- Ni$_5$MoTaW [Cm]: r²SCAN heat of formation 0.02 eV/atom
- GaMnVC [P6$_3$mc]: r2SCAN+rVV10 (remark: doubtful) heat of formation -0.41 eV/atom
- Hg3Be2Te5 [R-3m]: SG4 (remark: doubtful: it includes the strain energy of another functional's geometry) heat of formation 0.01 eV/atom
- Ag$_2$TeCl$_6$ [R$\bar{3}$], R$\bar{3}$ chemical order, 33% hetero-pairs: r2SCAN+D3(BJ) heat of formation -0.68 eV/atom